| Compound | System | Functional | Remark | Result |
|---|---|---|---|---|
| Si₀.₅Ge₀.₅(100)-(2×1) with one Cl per dimer atom | etch step (*Ge)(*GeCl)(*Si)SiCl + HCl(g) → (*GeCl)(*Si)SiCl2 + *GeH (HCl breaking the Si-Ge back bond), 1.22 nm^2 surface supercell | r2SCAN+rVV10 | one random arrangement of the alloy | zero-point correction to the activation barrier from the adsorbed state -0.06 eV; ZPE correction to E_TS (referenced to separated reactants) -0.03 eV; zero-point correction to the adsorption energy before reaction 0.03 eV; zero-point vibrational energy correction to the reaction energy, separated reactants to product 0.05 eV |
| Si(100)-(2×1), with one Cl on each dimer atom | etch step (*Si)2CCl2 + HCl(g) → (*Si)CHCl2 + *SiCl (HCl breaking the C-Si back bond; once the site has reacted with 1 Cl2; C in place of the reacting Si atom), 1.18 nm² cell | r2SCAN+rVV10 | includes the strain of a crowded layer | ZPE correction to the activation energy from the adsorbed state -0.05 eV; zero-point vibrational energy (ZPVE) contribution to the transition state energy relative to isolated reactants -0.04 eV; ZPE correction to the reactant adsorption energy 0.01 eV; change in zero-point energy from the separated reactants to the product 0.19 eV |
| OH-terminated SiO₂(101) (α-cristobalite, single silanols, 4.9 OH nm⁻²) | etch step (*O)3SiF + H2(g) → (*O)2SiHF + *OH (H2 breaking the Si-O back bond), supercell cross-section 1.63 nm² | r2SCAN+rVV10 | - | ZPE correction to the activation energy from the adsorbed state 0.08 eV; zero-point vibrational energy (ZPVE) contribution to the transition state energy relative to isolated reactants 0.11 eV; ZPE correction to the reactant adsorption energy 0.03 eV; change in zero-point energy from the separated reactants to the product 0.23 eV |